DFT results

With DFT (r2SCAN), we obtain for Zr5Sn (space group Cmmm) an interband ε2 (3 eV) of 16 and an interband ε2 (5 eV) of 8.9.